Ti8Ru3Ag (P4/mmm); r2SCAN meta-GGA; C33 209.6 GPa; C44 81.57 GPa; polycrystalline Poisson's ratio ν (Hill average) 0.282; speed of sound (longitudinal, polycrystalline) 6.086 km s⁻¹; polycrystalline transverse sound velocity 3.353 km s⁻¹; elastic Debye temperature θD 444.3 K
In3GaTe2Se2 (R3m), +2.4% biaxial strain in the (0001) plane; r2SCAN+D3(BJ); V/N 32.2 Å³/atom
CaAg2C2O6 (P-3); SCAN (remark: doubtful: it includes the strain energy of another functional's geometry); formation energy from the elements -1.56 eV/atom
Sc2O2Se (P-3m1); HSE06 hybrid DFT; formation energy from the elements -3.14 eV/atom
ordered Zr2Al0.5In0.5 (Pm); DFT (PBEsol); V/N 20.8 Å³/atom
C14H8S2 (P21/c); DD-RSH-CAM; calculated Eg (direct) 4.557 eV
HfIrFeB2 (I-4m2); r2SCAN+rVV10; V/N 11.2 Å³/atom
Pb4Ga4GeS12 (P-421c), +2.4% biaxial strain in the (001) plane; PET-OMAD-S (machine-learned potential); strain energy per atom 5.185 meV/atom; avg. in-plane stress (+ = tension) 1.426 GPa
VMnCo4Ga2 (R3m), R3m order with 75% unlike pairs; DFT (PBEsol); volumetric mass density 8.774 g cm⁻³; mean nearest-neighbour distance 2.425 Å; cell length a 4.002 Å; cell length c 39.38 Å
GeSnSSe (Pmm2); TASK; electron band mass 0.21 m₀
C10H8Cl2F2N2Pt (P-1), at 0.5 GPa; rVV10 (remark: doubtful); direction-averaged hole mass mh (harmonic mean) 8.496 m₀
Pb2HgZn2Se5 (R3m); DFT (PBEsol); calculated electronic band gap 0.00 eV